According to r2SCAN, a lanthanum-for-aluminum substitution (La_Al) in AlSb (uncharged defect, lanthanum relaxed away from the ideal site, effectively an interstitial with an adjacent vacancy) (remark: rough, as an atom is too loosely held to be harmonic) has an on-site IFC of La (softest axis) of 1.8 eV/Å², a La self-force constant in the principal direction of intermediate stiffness of 10.1 eV/Å² and an on-site IFC of La (stiffest axis) of 10.1 eV/Å².